DFT results

triclinic AgF<sub>12</sub>Nb<sub>2</sub> (P-1), atomically thin sheet, 2 layers by r2SCAN-L => work function 8.41 eV
hexagonal CrRh<sub>5</sub> (P-62m), (10-10) surface plane, 16.0 Å film by r2SCAN+rVV10 => work function 4.56 eV
tetragonal Ga<sub>10</sub>La<sub>2</sub>Pd (I4/mmm), (101) surface plane, 4.3 Å film by DFT (r2SCAN) => work function 4.05 eV
Ca3Mg4Sc (P4/mmm), (110) surface, 10.7 Å film by MS-B86bl => work function 3.12 eV
Mg2LaPt2 (I4/mmm), (100) surface, 8.1 Å film by N12 => work function 3.23 eV
tetragonal Bi<sub>4</sub>Sc<sub>5</sub>Se (I4/mmm), (100) surface plane, 8.3 Å film by vdW-DF2 => work function 3.85 eV
monoclinic Hf<sub>2</sub>ScZn<sub>9</sub> (C2/m), (100) surface plane, 12.5 Å film by DFT (PBEsol) => work function 4.14 eV
ClZr, neutral V<sub>Zr</sub> in a sheet, 36-atom cell by DFT (r2SCAN) (remark: doubtful) => work function 4.62 eV
orthorhombic In<sub>2</sub>PdZr (Cmcm), (001) surface plane, 10.4 Å film by DFT-LDA => work function 4.16 eV
Ni5Cu (P4/mmm), (110) surface, 6.9 Å film by hybrid DFT (HSE06) (remark: doubtful) => work function 4.22 eV
tetragonal AlCa<sub>5</sub>Mg<sub>4</sub> (P4/mmm), (110) surface plane, 8.2 Å film by DFT-LDA => work function 3.16 eV
tetragonal Fe<sub>2</sub>Si<sub>2</sub>U (I4/mmm), (100) surface plane, 7.8 Å film by DFT (r2SCAN) (remark: doubtful) => work function 4.17 eV